| crystal | symmetry | theory | remark | highest Γ-point phonon frequency [cm^-1] |
|---|---|---|---|---|
| ZrTe | P-6m2 | DFT (r2SCAN) | without LO-TO splitting | 203 |